{"compound": "amorphous gallium zinc oxide with an atomic Ga:Zn ratio of 5:1", "system": "O atom (bonded to 1 Ga and 2 Zn; 3.61 Å from the defect) at interstitial H (charge +1; as a hydroxyl; nearest metals Ga at 2.4 Å, Ga at 2.5 Å, Ga at 2.9 Å, Ga at 3.0 Å and Ga at 3.0 Å)", "method": "DFT-r2SCAN", "remark": "such values missed their lab check; a learned potential made the glass", "¹⁷O quadrupole coupling constant (C_Q) [MHz]": 5.13, "electric-field-gradient (EFG) asymmetry η": 0.47}